Computed values

Y4HfN4 in #87
functional: the bands' velocities (r²SCAN, with PBEsol's spin-orbit correction)
r²SCAN intraband plasma frequency with spin-orbit coupling correction, if any: 3.42 eV